Simulation summary

1. LaSH(100) slab [P4/nmm, #129], t$_{film}$ = 8.1 Å: DFT-r2SCAN surface energy γ 0.99 J m-2
2. rock-salt PbSe [Fm-3m], (110) surface, 8.6 Å film: PET-MAD-S 1.6 (machine-learned potential) surface energy γ 0.28 J m-2
3. MgCd$_3$(111) slab [Pm$\bar{3}$m, #221], t$_{film}$ = 10.3 Å: SevenNet-0 (machine-learned potential) surface energy γ 0.41 J m-2
4. Ga$_3$Al$_2$Sb$_5$(11$\bar{2}$0) slab [R3m, #160], t$_{film}$ = 8.8 Å: DFT-PBE surface energy γ 0.48 J m-2
5. scheelite-type PbWO4 [I41/a], (001) surface, 12.3 Å film: PET-OMAD-S (machine-learned potential) surface energy γ 0.27 J m-2
6. C49 HfSi$_2$(001) slab, t$_{film}$ = 9.1 Å: DFT-r2SCAN (remark: doubtful: it includes the strain energy of another functional's geometry) surface energy γ 1.57 J m-2
7. W$_2$MoSi$_6$(001) slab [C222, #21], t$_{film}$ = 13.2 Å: r²SCAN+D3(BJ) surface energy γ 2.58 J m-2
8. TaAs$_2$(100) slab [C2/m, #12], t$_{film}$ = 8.1 Å: PET-OMAD-S (machine-learned potential) surface energy γ 1.56 J m-2
9. Bh CoPt(11$\bar{2}$0) slab, t$_{film}$ = 5.4 Å: PET-OMat-S (machine-learned potential) surface energy γ 2.17 J m-2
10. Ga$_2$AlP$_3$(100) slab [I$\bar{4}$m2, #119], t$_{film}$ = 7.7 Å: PBEsol+D3(BJ) (remark: doubtful: it includes the strain energy of another functional's geometry) surface energy γ 1.22 J m-2
11. PtPdGeSi(100) slab [Pmn2$_1$, #31], t$_{film}$ = 7.2 Å: DFT-PBEsol surface energy γ 1.54 J m-2
12. marcasite-type RuSb$_2$(010) slab, t$_{film}$ = 13.3 Å: DFT-r2SCAN surface energy γ 1.19 J m-2
13. MgAl$_2$N$_2$(11$\bar{2}$0) slab [R$\bar{3}$m, #166], t$_{film}$ = 7.6 Å: DFT (LDA) (remark: doubtful: it includes the strain energy of another functional's geometry) surface energy γ 2.26 J m-2
14. In$_4$GaSb$_5$(100) slab [I$\bar{4}$m2, #119], t$_{film}$ = 7.0 Å: MACE-MPA-0 (machine-learned potential) surface energy γ 0.41 J m-2
15. Li$_2$TaNbO$_6$(11$\bar{2}$0) slab [R$\bar{3}$, #148], t$_{film}$ = 10.4 Å: DFT-PBEsol (remark: doubtful: it includes the strain energy of another functional's geometry) surface energy γ 1.21 J m-2
16. Al$_5$P$_2$As$_3$(100) slab [Imm2, #44], t$_{film}$ = 7.9 Å: PBE+D4 (remark: doubtful: it includes the strain energy of another functional's geometry) surface energy γ 1.03 J m-2
17. Bi$_3$SbSe$_3$Te$_3$(010) slab [Cm, #8], t$_{film}$ = 4.2 Å: SCAN (remark: doubtful: it includes the strain energy of another functional's geometry) surface energy γ 0.24 J m-2
18. W3MoSi8 [Cmmm], (010) surface, 7.9 Å film: DFT-PBE surface energy γ 2.38 J m-2
19. ZrSiC$_2$(11$\bar{2}$0) slab [R3m, #160], t$_{film}$ = 6.6 Å: PBE+rVV10L (remark: doubtful: it includes the strain energy of another functional's geometry) surface energy γ 1.55 J m-2
20. WGe$_2$(001) slab [I4/mmm, #139], t$_{film}$ = 8.2 Å: r²SCAN+rVV10 (remark: doubtful: it includes the strain energy of another functional's geometry) surface energy γ 1.88 J m-2
21. TaNb$_2$CN$_2$(010) slab [Immm, #71], t$_{film}$ = 8.8 Å: DFT (LDA) surface energy γ 1.64 J m-2
22. orthorhombic PdSi(010) slab, t$_{film}$ = 5.2 Å: SevenNet-l3i5 (machine-learned potential) surface energy γ 1.21 J m-2
23. scheelite-type HfSiO$_4$(001) slab [I4$_1$/a, #88], t$_{film}$ = 5.3 Å: DFT-PBE surface energy γ 0.87 J m-2
24. SnGeTe$_2$(11$\bar{2}$0) slab [C2/m, #12], t$_{film}$ = 6.5 Å: DFT (LDA) (remark: doubtful: it includes the strain energy of another functional's geometry) surface energy γ 0.64 J m-2
25. alpha-GaN(10$\bar{1}$0) slab, t$_{film}$ = 5.6 Å: PET-MAD-S 1.6+D3(BJ) (machine-learned potential) surface energy γ 1.92 J m-2
26. NiCuAl2 [P4/mmm], (110) surface, 4.1 Å film: DFT-r2SCAN surface energy γ 1.49 J m-2
27. MgZnO2 [P3m1], (11-20) surface, 8.2 Å film: DFT (LDA) (remark: doubtful: it includes the strain energy of another functional's geometry) surface energy γ 1.34 J m-2
28. α-Nb$_2$C(100) slab [Pnma, #62], t$_{film}$ = 16.3 Å: PET-MAD-S 1.6 (machine-learned potential) surface energy γ 3.20 J m-2
29. chalcopyrite BeSnAs$_2$(110) slab, t$_{film}$ = 15.8 Å: PBEsol+D3(BJ) (remark: doubtful: it includes the strain energy of another functional's geometry) surface energy γ 1.14 J m-2
30. IrSn$_2$(111) slab [Fm$\bar{3}$m, #225], t$_{film}$ = 3.7 Å: DFT (LDA) (remark: doubtful: it includes the strain energy of another functional's geometry) surface energy γ 0.97 J m-2
31. Ca2Pd2Ge [Fdd2], (100) surface, 7.4 Å film: PET-OMat-S (machine-learned potential) surface energy γ 0.98 J m-2
32. ZrTiSi4 [Amm2], (010) surface, 5.4 Å film: optB88-vdW (remark: doubtful: it includes the strain energy of another functional's geometry) surface energy γ 2.09 J m-2